Computed values

Crystal  Space group  System  Functional  Remark  Largest single-site spin moment (m_max) [Bohr magnetons]
cesium chromium telluride (CsCrTe2)  C2/m, No. 12  -  B3LYP  -  3.323
Rb2KMnF6  I4/m  -  r2SCAN-L  -  3.640
MnCr2TaO8  Cmmm  (100) surface, 9.5 Å film  HSE06  not the ground state  3.521
MoO3-II  P21/m  Ru substituting for Mo, 1 in 8  r2SCAN+rVV10  doubtful  0.798
GdScCu8Ga2 intermetallic  P-4m2, No. 115  -  HSE06  -  6.907
Eu2H3Br  P-3m1, No. 164  (11-20)-oriented surface, 4.0 Å film  r²SCAN  -  6.582
stibnite Sb2S3  -  antimony-site molybdenum (5-fold site), 1 in 16  r2SCAN+rVV10  doubtful  1.981
NpOSe  P4/nmm  -  PBEsol+U  -  2.897